First-principles data

We ran PET-OMAD-S (machine-learned potential) on TiAuZnAl in Pmmm and found that its lowest optical-branch frequency at the BZ center (negative for an imaginary mode) is 88.85 cm-1.
We ran SOGGA on Zr2AgAuZn2 in P-6m2 and found that its lowest optical-branch frequency at the BZ center (negative for an imaginary mode) is 84.67 cm-1.
When Ba2Al6BiSb in Amm2 is calculated with GGA-PBEsol, the lowest optical-branch frequency at the BZ center (negative for an imaginary mode) is 37.55 cm-1.
When RhIr4Al5 in P4/mmm is calculated with PET-OMat-S (machine-learned potential), the lowest optical-branch frequency at the BZ center (negative for an imaginary mode) is 62.02 cm-1.
When IrPdCuGa in F-43m ((001)-plane biaxial strain: -2%) is calculated with SOGGA, the lowest optical-branch frequency at the BZ center (negative for an imaginary mode) is 140.4 cm-1.
We ran GGA-PBEsol on Ta2ZnGa3 in R-3m and found that its lowest optical-branch frequency at the BZ center (negative for an imaginary mode) is 47.12 cm-1, its ρph(300 K) in the ab plane is 16.34 μΩ cm, its e-ph resistivity at 300 K (I ∥ c) is 18.21 μΩ cm, its EPC constant λ is 0.255 and its average distance an electron travels between collisions at 300 K is 11.77 nm.
When RuCu3Al4 in P4/mmm is calculated with r²SCAN, the lowest optical-branch frequency at the BZ center (negative for an imaginary mode) is 101.5 cm-1.
We ran r²SCAN on FrNS3 in R3m and found that its lowest optical-branch frequency at the BZ center (negative for an imaginary mode) is 55.78 cm-1.